Formula	Symmetry	Method	in-plane conduction-band effective mass [mₑ]	Density-of-states mass of conduction electrons [mₑ]	300 K effective density of conduction-band states NC [cm⁻³]	Energy difference between the first and second conduction bands [eV]	Hole effective mass mp* [mₑ]	in-plane hole effective mass [mₑ]
Al2BaCl8	P2/c	r2SCAN+rVV10	0.51	0.57	1.1e+19	0.21	4.6	3.3
AlAuS2	Pccm	r2SCAN+rVV10	0.30	0.44	7.2e+18	0.25	0.33	0.23